Computed values

W3NbGe2Si6 in C2/m | PBE | avg. NN distance at the Nb site (10 neighbors) 2.678 Å